Simulation summary

compound, symmetry, case, theory, remark, result
GaCuPt2, I4/mmm, "(100) face, 7.9 Å thin film", DFT-r2SCAN, -, work function 4.96 eV
PtScMg, Pnma, "neutral platinum monovacancy (VPt), supercell of 24 atoms", rev-vdW-DF2, -, density of states within about 0.4 eV of the Fermi level 0.734 states/eV per atom
Zn7Ag2, P-31m, -, DFT (LDA), -, density of states within about 0.4 eV of the Fermi level 0.290 states/eV per atom
Nb4TiGe3, I4/mcm, "(101) face, 9.0 Å thin film", DFT-HSE06, doubtful: it includes the strain energy of another functional's geometry, surface energy 1.99 J/m2
ZnIrLa, Pnma, "(001) face, 12.3 Å thin film", optB88-vdW, -, density of states within about 0.2 eV of the Fermi level 0.491 states/eV per atom
Co6Nb6Ta, R-3m, "(10-11) face, 4.2 Å thin film", DFT-PBEsol, -, work function 4.16 eV
Ge5Si9C2, Pm, "substitutional aluminum impurity at the silicon site (AlSi) (site 4 of 9), 1 in every 18 substituted", GFN1-xTB (tight binding), -, calculated gap between filled and empty levels 0.000 eV
MoZrO4, I4_1/amd, -, DFT-HSE06, -, hole mass (harmonic mean over directions) 2.135 m_e